| Formula | Case | Functional | Remark | O 1s BE (vs. E_vac of the adsorbate-free surface, one-point calibration to experiment) [eV] | O 1s binding energy shift relative to the substrate peak [eV] | O 1s initial-state shift vs. the substrate line [eV] | Final-state term of ΔEB(O 1s) relative to the substrate peak [eV] |
|---|---|---|---|---|---|---|---|
| silanol-terminated SiO2 (α-cristobalite, (101) face) with 4.9 single ≡Si–OH sites per nm² | surface O atom (bonded to Si, and to Hf of the adsorbate; 0.3 Å below the adsorbate-free surface's top heavy atom) beside the adsorbed product of the step Hf-O-H* + SiH3(NiPr2) → Hf-O-SiH3* + HNiPr2 (earlier: HfCl4 binds at O-H and loses Cl as HCl, then H2O replaces the grafted group's Cl with OH, releasing HCl (three times)), coverage = 0.61/nm2 | r2SCAN ΔSCF on r2SCAN+rVV10 geometries | its lab check passed, but had no case like this; the product may have lower forms | 537.18 | -0.79 | -0.27 | -0.52 |